Simulation summary

SOGGA predicts that CsAg$_3$F$_6$ [Cmmm] has an average volume per atom of 17 A^3/atom.